| formula | symmetry | system | method | remark | result |
|---|---|---|---|---|---|
| MgCaGe2P4 | I-4 | on the lattice of CaMgSi2P4 | EV93 | - | electron band mass 0.31 m_0 |
| B2 AlIr | Pm-3m | +1.5% uniaxial strain along [001], other dimensions held | OFR2 | doubtful | Fermi velocity averaged over the Fermi surface 4.052 10⁵ m/s |
| Sc5Pt4Sn | P4/mmm | +1.6% uniaxial strain along [100] | r2SCAN meta-GGA | - | electronic density of states near the Fermi level (within about 0.2 eV) 0.574 states/eV per atom |
| YPd2Al3 | P6/mmm | - | DFT (PBEsol) | without LO-TO splitting | maximum zone-center phonon frequency (no LO-TO splitting) 462 cm-1 |